Calculated properties

Q: What does r2SCAN give for Pd5Pt2Cu in Immm, #71?
A: The incompressibility is 206 GPa.